Calculated properties

r²SCAN-L run on Ti₂NiZn₅ (I4/mmm) finished: density of states N(E) averaged over approximately E_F ± 0.2 eV = 0.693 states/eV per atom